First-principles data

In2MoWAs2 in C2/m, (100) face, slab thickness = 4.7 Å / PBEsol / density of states within about 0.2 eV of the Fermi energy: 1.096 states/eV per atom
LaRu2P2 in I4/mmm / LDA / density of states within about 0.2 eV of the Fermi energy: 0.539 states/eV per atom
Ti4SiPd in P-6m2, (11-20) face, slab thickness = 6.7 Å / PW91 / density of states within about 0.2 eV of the Fermi energy: 1.672 states/eV per atom
PdIrGe in P4/nmm / PBEsol / density of states within about 0.2 eV of the Fermi energy: 0.681 states/eV per atom
PtNiGeSi in Pmc21, (110) surface, 9.1 Å film / PBEsol / density of states within about 0.2 eV of the Fermi energy: 0.373 states/eV per atom
TaHfN2 in P-6m2 / r2SCAN / density of states within about 0.2 eV of the Fermi energy: 0.319 states/eV per atom / Fermi-surface average of vF: 4.958 10⁵ m/s
Co2Fe in P-3m1, (0001) face, slab thickness = 18.2 Å / PBEsol / density of states within about 0.2 eV of the Fermi energy: 1.237 states/eV per atom / spin polarisation near the Fermi level: -55.71 % / largest atomic spin magnetic moment: 2.359 μ_B
TaZr2C3 in P-3m1, (10-10) face, slab thickness = 8.4 Å / LDA / density of states within about 0.2 eV of the Fermi energy: 0.414 states/eV per atom
BiFeI in Pmn21, (100) face, slab thickness = 3.7 Å / PBE / density of states within about 0.2 eV of the Fermi energy: 1.054 states/eV per atom / spin polarisation near the Fermi level: -36.17 % / largest atomic spin magnetic moment: 2.775 μ_B
GaIn2N2As in Imm2, (010) face, slab thickness = 7.5 Å / LDA / density of states within about 0.2 eV of the Fermi energy: 0.172 states/eV per atom
Au3K2 in Immm, (100) face, slab thickness = 4.8 Å / r2SCAN / density of states within about 0.2 eV of the Fermi energy: 0.243 states/eV per atom
body-centered tetragonal In, (001) face, slab thickness = 10.8 Å / PBE (remark: doubtful) / density of states within about 0.2 eV of the Fermi energy: 0.612 states/eV per atom
NbTaAsP in Imm2, (010) face, slab thickness = 5.1 Å / PBE / density of states within about 0.2 eV of the Fermi energy: 0.928 states/eV per atom
vulcanite (CuTe), two-dimensional structure, layer number N = 1 / PBE+D3(BJ) / density of states within about 0.2 eV of the Fermi energy: 0.317 states/eV per atom
Fe3Co3NiPd2 in P31m, (10-10) surface, 3.8 Å film / PBEsol (remark: doubtful) / density of states within about 0.2 eV of the Fermi energy: 1.180 states/eV per atom / largest atomic spin magnetic moment: 2.860 μ_B
Ni2Co, film, in (0001) orientation,, slab thickness ca. 12 Å, Miller indices {111} referred to the underlying cubic lattice / LDA / density of states within about 0.2 eV of the Fermi energy: 1.319 states/eV per atom / spin polarisation near the Fermi level: -74.70 % / largest atomic spin magnetic moment: 1.685 μ_B
PbSiGe2 in P3m1, (11-20) face, slab thickness = 6.2 Å / PBEsol / density of states within about 0.2 eV of the Fermi energy: 0.321 states/eV per atom
Al2CuRu in Cmme, (110) face, slab thickness = 4.3 Å / PBEsol / density of states within about 0.2 eV of the Fermi energy: 0.516 states/eV per atom
Zn2CaSi2 in Imm2, (100) face, slab thickness = 6.1 Å / PBE+D3(BJ) / density of states within about 0.2 eV of the Fermi energy: 0.374 states/eV per atom
VTi2CN2 in P-3m1 / vdW-DF-cx (remark: doubtful) / density of states within about 0.2 eV of the Fermi energy: 0.463 states/eV per atom
InPd2Lu2 in P4/mbm, (100) face, slab thickness = 3.8 Å / optB86b-vdW (remark: doubtful) / density of states within about 0.2 eV of the Fermi energy: 0.819 states/eV per atom
Bi2In2Ni3 in C2/m, (001) face, slab thickness = 10.2 Å / PBEsol / density of states within about 0.2 eV of the Fermi energy: 0.496 states/eV per atom
VTiSi4 in P21/m, (010) face, slab thickness = 3.6 Å / r2SCAN / density of states within about 0.2 eV of the Fermi energy: 0.464 states/eV per atom
AlGa in C2/m, (100) face, slab thickness = 4.7 Å / r2SCAN (remark: doubtful) / density of states within about 0.2 eV of the Fermi energy: 0.481 states/eV per atom